Computed values

1. Y2IrCu (P21/m), 193Ir Mössbauer spectrum: r2SCAN meta-GGA Ir isomer shift δ (vs. Ir metal) 2.28 mm/s
2. YScIr2 (#225), 193Ir Mössbauer spectrum: r2SCAN meta-GGA Ir isomer shift δ (vs. Ir metal) 1.16 mm/s, iridium quadrupole splitting Δ 0.00 mm/s
3. double perovskite Sr2LuIrO6, 193Ir Mössbauer spectrum: r2SCAN meta-GGA Ir isomer shift δ (vs. Ir metal) -0.10 mm/s
4. Rb2KIrO6 (#225), 193Ir Mössbauer spectrum: r2SCAN meta-GGA Ir isomer shift δ (vs. Ir metal) 3.43 mm/s, iridium quadrupole splitting Δ 0.00 mm/s
5. Ba2HfIrO6 (#225), 193Ir Mössbauer spectrum: r2SCAN meta-GGA Ir isomer shift δ (vs. Ir metal) -1.22 mm/s, iridium quadrupole splitting Δ 0.00 mm/s
6. K2NaIrF6 (#87), 193Ir Mössbauer spectrum: r2SCAN meta-GGA Ir isomer shift δ (vs. Ir metal) -3.04 mm/s
7. Gd2IrPb (P4/mmm), 193Ir Mössbauer spectrum: r2SCAN meta-GGA Ir isomer shift δ (vs. Ir metal) 1.81 mm/s
8. Zr3NiIr2GaAl2 (#38), 193Ir Mössbauer spectrum: r2SCAN meta-GGA Ir isomer shift δ (vs. Ir metal) 1.87 mm/s
9. NiIrF6 (#148), 193Ir Mössbauer spectrum: r2SCAN meta-GGA Ir isomer shift δ (vs. Ir metal) -1.87 mm/s
10. ScIr2Ga7 (#139), 193Ir Mössbauer spectrum: r2SCAN meta-GGA Ir isomer shift δ (vs. Ir metal) 0.54 mm/s
11. Sr2IrCuIn4 (Amm2), 193Ir Mössbauer spectrum: r2SCAN meta-GGA Ir isomer shift δ (vs. Ir metal) -0.12 mm/s
12. La2IrPdGe4 (Amm2), 193Ir Mössbauer spectrum: r2SCAN meta-GGA Ir isomer shift δ (vs. Ir metal) 0.27 mm/s
13. Mg8IrBi2 (#12), 193Ir Mössbauer spectrum: r2SCAN meta-GGA Ir isomer shift δ (vs. Ir metal) 0.77 mm/s
14. Ca4IrSn (#15), 193Ir Mössbauer spectrum: r2SCAN meta-GGA Ir isomer shift δ (vs. Ir metal) 1.58 mm/s
15. Ti6IrZn (Pm-3), 193Ir Mössbauer spectrum: r2SCAN meta-GGA Ir isomer shift δ (vs. Ir metal) 1.87 mm/s, iridium quadrupole splitting Δ 0.00 mm/s
16. YIr2CuB (#123), 193Ir Mössbauer spectrum: r2SCAN meta-GGA Ir isomer shift δ (vs. Ir metal) 0.28 mm/s
17. NaBa3IrO6 (#167), 193Ir Mössbauer spectrum: r2SCAN meta-GGA Ir isomer shift δ (vs. Ir metal) -0.04 mm/s
18. ScZr2Ir (#71), 193Ir Mössbauer spectrum: r2SCAN meta-GGA Ir isomer shift δ (vs. Ir metal) 1.87 mm/s
19. La5IrGe2N (#36), 193Ir Mössbauer spectrum: r2SCAN meta-GGA Ir isomer shift δ (vs. Ir metal) 2.35 mm/s
20. Y4IrCl5 (#12), 193Ir Mössbauer spectrum: r²SCAN+rVV10 Ir isomer shift δ (vs. Ir metal) 3.47 mm/s
21. Sm3Ir (#62), 193Ir Mössbauer spectrum: r2SCAN meta-GGA Ir isomer shift δ (vs. Ir metal) 2.69 mm/s
22. C13H21Cl2Ir (P-1), 193Ir Mössbauer spectrum: r²SCAN+rVV10 Ir isomer shift δ (vs. Ir metal) -1.62 mm/s
23. MoNiIr (#11), 193Ir Mössbauer spectrum: r2SCAN meta-GGA Ir isomer shift δ (vs. Ir metal) 1.29 mm/s
24. NiIrSe4 (P2/m), 193Ir Mössbauer spectrum: r²SCAN+rVV10 Ir isomer shift δ (vs. Ir metal) -0.45 mm/s